Computed values

CaPt₃Al₅ in Pnma, orthorhombic / r2SCAN meta-GGA / average QTAIM atomic volume of Ca 13.5 Å³ / average QTAIM atomic volume of Pt 35.2 Å³ / average QTAIM atomic volume of Al 7.1 Å³
BaAg₉Zn₃ in C2/m, monoclinic / r2SCAN meta-GGA / real part of the relative permittivity at 633 nm -18 / imaginary part of the dielectric function at 633 nm 11
Nb₁₃In₂ in P1̄, triclinic / r2SCAN meta-GGA / per-atom electron population of the occupied Nb(4d) states 4.2 / centroid of the occupied Nb 4d PDOS (EF = 0) -1.71 eV / per-atom electron population of the occupied In(5s) states 1.0 / centroid of the occupied In 5s PDOS (EF = 0) -6.50 eV / per-atom electron population of the occupied In(5p) states 2.3 / centroid of the occupied In 5p PDOS (EF = 0) -2.73 eV
CdFe₂AsO₄ in C2/c, monoclinic / HSE06 hybrid DFT / maximum absolute site-projected moment within Fe spheres 3.36 Bohr magnetons / maximum absolute site-projected moment within As spheres 0.10 Bohr magnetons